Computed values

r2SCAN+rVV10 predicts that Pca2₁ ZrO2 with 6.25% Tm on cation sites, compensated by vacancies on 1.56% of O sites (zero stress, single Zr30Tm2O63 SQS, single domain, axis 1 ∥ long axis, axis 3 ∥ P (fluorite reference)) has a clamped-ion piezoelectric constant e33 of 0.61 C/m², an internal-strain part of the piezoelectric constant e33 of -2.08 C/m² and a clamped-ion elastic constant C33 of 417 GPa.